{"compound": "Tl2Cd2Te3", "space_group": "P-4m2", "method": "r2SCAN meta-GGA", "formation energy [eV per atom]": -0.43}
{"compound": "MnCrI4", "space_group": "P-1", "method": "r²SCAN+U", "formation energy [eV per atom]": -0.71}